(010)-oriented orthorhombic InSb surface [Pmmn], t_film = 6.0 Å by PBE → specific surface energy 0.14 J m-2
(11-20)-oriented rhombohedral HfSiC2 surface [R3m], t_film = 8.3 Å by RPBE (remark: doubtful: it includes the strain energy of another functional's geometry) → specific surface energy 1.24 J m-2